Simulation summary

Compound, Space group, Theory, Result
monoclinic TaS3, #11, r2SCAN+rVV10, mean Bader charge (Ta) 2.06 e; mean Bader charge (S) -0.69 e
La2FeAlO6, R-3, r2SCAN+U shifted to the HSE06 gap, onset of direct absorption at 1 per μm 3.96 eV; calculated onset above band gap 0.23 eV; onset of direct absorption at 10 per μm 4.49 eV; direct absorption at 589 nm 0.00 per μm; efficiency of an ideal solar cell 0.5 μm thick by direct absorption 0.1 %
monoclinic C2H6N4O, #14, r2SCAN+rVV10, nearest neighbours (H–N) 1.01 Å; nearest neighbours (C–N) 1.18 Å; nearest neighbours (C–O) 1.26 Å
rhombohedral zinc nickel tungsten oxide (ZnNi2WO6), #146, r2SCAN+U shifted to the HSE06 gap, refractive index at 589 nm (across c) 2.32; refractive index at 589 nm (along c) 2.24